Simulation summary

outward diffusion of O at the Si-terminated tetragonal WSi2(112) surface, 1.2 O atoms/nm², from its most stable site 2.15 to 4.3 Å deep to that up to 2.15 Å deep
functional: r2SCAN+rVV10 on rescaled rev-vdW-DF2 geometries
remark: not checked against measurements; not the effective barrier, as the route passes a lower minimum that would trap the atom
ETS − EIS without zero-point energy: 0.33 eV

inward hopping of O at the Ir (111) facet, 5.2 O/nm² adlayer (3/cell), weakest-bound atom, subsurface ≤ 2.15 Å deep → 2.15–4.3 Å deep, most stable site of each range, rest on the surface
functional: rev-vdW-DF2
remark: not checked against measurements; not the effective barrier, as the route passes a lower minimum that would trap the atom
ETS − EIS without zero-point energy: 2.80 eV

Si migration toward the Al/Sc-terminated (111) face of Al3Sc from just beneath it, θ_Si = 1.1 nm⁻², IS: lowest subsurface minimum at depth ≤ 2.15 Å, FS: lowest on-surface minimum
functional: rev-vdW-DF2
remark: not checked against measurements; metastable, as a structure with a displaced host atom lies lower; the saddle leads to a state with a displaced host atom; not the effective barrier, as the route passes a lower minimum that would trap the atom
ETS − EIS without zero-point energy: 0.16 eV

S diffusion into the Si-terminated TaSi2(10-12) surface, 1.0 S atoms/nm², from the lowest-energy site within 2.15 Å below the surface to the lowest-energy site at a depth of 2.15–4.3 Å
functional: BEEF-vdW on rescaled rev-vdW-DF2 geometries
remark: not checked against measurements; a host atom moved far off its site; metastable, as a structure with a displaced host atom lies over 1 eV lower; the saddle leads to a state with a displaced host atom; not the effective barrier, as the route passes a lower minimum that would trap the atom
ETS − EIS without zero-point energy: 1.10 eV

Cl migration toward the Co/Si-terminated (100) face of CoSi from just beneath it, 1.3 Cl/nm², subsurface (2.15–4.3 Å) → surface, most stable sites
functional: r2SCAN+rVV10 on rescaled rev-vdW-DF2 geometries
remark: not checked against measurements; the slab may have a lower magnetic state; metastable, as a structure with a displaced host atom lies over 1 eV lower; a lower route may have been missed; the saddle leads to a state with a displaced host atom; not the effective barrier, as the route passes a lower minimum that would trap the atom
ETS − EIS without zero-point energy: 0.12 eV

outward diffusion of P at the Co/Si-terminated CoSi2(110) surface, 1.2 P atoms/nm², from its most stable site up to 2.15 Å deep to that on the surface
functional: r2SCAN+rVV10 on rescaled rev-vdW-DF2 geometries
remark: not checked against measurements; the saddle leads to a state with a displaced host atom; not the effective barrier, as the route passes a lower minimum that would trap the atom
ETS − EIS without zero-point energy: 0.13 eV

inward migration of boron at the Ni/Si-terminated (010) surface of NiSi, with b < a < c, B loading of 1.7 atoms/nm², from the most stable site in the first 2.15 Å beneath the surface to the most stable site 2.15–4.3 Å beneath it
functional: BEEF-vdW on rescaled rev-vdW-DF2 geometries
remark: not checked against measurements; a host atom moved far off its site; metastable, as a structure with a displaced host atom lies over 1 eV lower; the saddle leads to a state with a displaced host atom; not the effective barrier, as the route passes a lower minimum that would trap the atom
ETS − EIS without zero-point energy: 0.66 eV

outward migration of silicon at Ta(110), 1.6 Si/nm², subsurface (2.15–4.3 Å) → surface, most stable sites
functional: rev-vdW-DF2
remark: not checked against measurements; metastable, as a structure with a displaced host atom lies over 1 eV lower; the saddle leads to a state with a displaced host atom; not the effective barrier, as the route passes a lower minimum that would trap the atom
ETS − EIS without zero-point energy: 1.19 eV

inward hopping of N at the Mo (110) facet, adsorbed nitrogen at 10.7 atoms per nm² (6 per cell), only the most loosely bound atom leaving the adlayer, from its most favorable surface site to its most favorable site at most 2.15 Å below the surface
functional: rev-vdW-DF2
remark: not checked against measurements; the saddle leads to a state with another adatom moved; not the effective barrier, as the route passes a lower minimum that would trap the atom
ETS − EIS without zero-point energy: 1.22 eV

outward diffusion of fluorine at the Ru/Si-terminated CsCl-type RuSi(110) surface, the most weakly bound atom of an adsorbed layer of 5.5 F atoms/nm² (4 per cell), with the others left on the surface, from its most stable site 2.15 to 4.3 Å deep to that on the surface
functional: rev-vdW-DF2
remark: not checked against measurements; a host atom moved far off its site; metastable, as a structure with a displaced host atom lies lower; a lower route may have been missed; the saddle leads to a state with a displaced host atom; the saddle leads to a state with another adatom moved; not the effective barrier, as the route passes a lower minimum that would trap the atom
ETS − EIS without zero-point energy: 0.26 eV

penetration of atomic nitrogen into the silicon-terminated (111) surface of C54-phase TiSi2, axes a < b < c, the most weakly bound atom of an adsorbed layer of 4.4 N atoms/nm² (3 per cell), with the others left on the surface, from its most stable site up to 2.15 Å deep to that 2.15 to 4.3 Å deep
functional: r2SCAN+rVV10 on rescaled rev-vdW-DF2 geometries
remark: not checked against measurements; the clean surface is partly reconstructed; a lower route may have been missed; not the effective barrier, as the route passes a lower minimum that would trap the atom
ETS − EIS without zero-point energy: 1.46 eV

inward diffusion of O at the Al-terminated γ-TiAl(110) surface, indices of the four-atom cell, the most weakly bound atom of an adsorbed layer of 4.4 O atoms/nm² (3 per cell), with the others left on the surface, from its most stable site up to 2.15 Å deep to that 2.15 to 5 Å deep
functional: RPBE on rescaled rev-vdW-DF2 geometries
remark: not checked against measurements; the shallow and deep sites lie at nearly one depth; not the effective barrier, as the route passes a lower minimum that would trap the atom
ETS − EIS without zero-point energy: 0.89 eV